Simulation summary

| crystal | space group | method | E_g^dir (r2SCAN starting bands) [eV] |
|---|---|---|---|
| GaZnPS | #160 | DFT-r2SCAN | 2.36 |